Computed values

[DFT (r2SCAN)] Cs3As7 in F-43m, #216, (111) slab (remark: may be polar): surface formation energy = 0.06 J m-2
[hybrid DFT (HSE06)] Mn2GaAl(AsO4)4 in C2, #5: HSE06 bulk modulus = 20 GPa, rigidity modulus = 23 GPa, E (HSE06) = 50 GPa, Poisson's ratio ν (polycrystalline) = 0.078
[r2SCAN+rVV10] PbCd3O2(OH)4F2 in P2/m, #10: enthalpy of formation = -1.44 eV/atom
[DFT (r2SCAN)] Zr2PtGe in P21/m, #11: volume = 19.4 Å³ per atom